Ru₂Rh(0001) surface [No. 164], film 12.8 angstroms in thickness by DFT (PBEsol) → density of states within about 0.2 eV of the Fermi energy 1.244 states/eV per atom
Pt2Pd8Bi [C2/m], (100) surface, 20.7 Å film by optPBE-vdW → work function 5.4 eV
ordered Sn₀.₁Ge₀.₉ [No. 119], Bi on the Sn site, 1 out of 5 by DFT-LDA → density of states within about 0.4 eV of the Fermi energy 0.164 states/eV per atom
Hf₂CoN₂(001) surface [No. 139], film 5.8 angstroms in thickness by DFT (PBEsol) → average nearest-neighbor distance 2.076 Å, height difference between the highest and lowest nuclei in the film 3.935 Å, closest atom–atom distance 1.968 Å